DFT results

| compound | system | method | closest magnesium–tellurium distance, charge state +2 [Å] | closest magnesium–tellurium distance, charge state 0 [Å] |
|---|---|---|---|---|
| alpha-GeTe | Mg interstitial defect (Mg_i) | HSE06 | 2.76 | 2.73 |